Compound, Symmetry, System, Functional, "Static permittivity, as AMSET was given it", Polar phonon's effective energy [meV]
Cs₂SnSe₃, #12, -, phonons at Γ and the response to a field (r2SCAN+rVV10), 7.4, 12
La3AgSnS7, P63, "temperature: 900, carriers: electrons, doping: 19", phonons at Γ and the response to a field (r2SCAN+rVV10), 15.8, 31
Ca₂Bi₂Se₅, #164, -, phonons at Γ and the response to a field (r2SCAN+rVV10), 28.3, 21
InSe3, P1, -, phonons at Γ and the response to a field (r2SCAN+rVV10), 12.1, 13
columbite-type ZnV₂O₆, -, -, phonons at Γ and the response to a field (r2SCAN), 26.6, 68
ordered ZnSe₀.₇₅S₀.₂₅, #160, -, phonons at Γ and the response to a field (r2SCAN+rVV10), 9.1, 34
InSe, #186, "temperature: 600, bands: hse06, carriers: electrons, doping: 19", phonons at Γ and the response to a field (r2SCAN+rVV10), 9.6, 26
ordered ZnTe₀.₂Se₀.₈, #119, -, phonons at Γ and the response to a field (r2SCAN), 9.8, 30
Be₂SnSiP₄, #82, -, phonons at Γ and the response to a field (r2SCAN), 11.0, 47
Ruddlesden-Popper Ba₂PbO₄, -, -, phonons at Γ and the response to a field (r2SCAN), 26.6, 44
CaAg₂S₂, #164, -, phonons at Γ and the response to a field (r2SCAN+rVV10), 13.6, 33
Cu2MgSnTe4, I-42m, -, phonons at Γ and the response to a field (r2SCAN), 13.8, 24
Cd₂Sn₂AsP₃, #5, -, phonons at Γ and the response to a field (r2SCAN), 14.3, 34
Cd₂GeSiP₄, #82, "temperature: 600, bands: hse06, carriers: holes, doping: 19", phonons at Γ and the response to a field (r2SCAN), 12.7, 38
ordered Mg₀.₅Zn₀.₅S, #115, -, phonons at Γ and the response to a field (r2SCAN), 7.4, 46
Ga4SnSb2Te, I-4, "temperature: 900, bands: hse06, carriers: electrons, doping: 19", phonons at Γ and the response to a field (r2SCAN+rVV10), 17.6, 21